Simulation summary

Compound; Symmetry; Functional; Remark; Mixing enthalpy with respect to Fm-3m NbC and Fm-3m NbN [meV per atom]
Nb2CN; P4/mmm; AM05; doubtful: it includes the strain energy of another functional's geometry; -7.187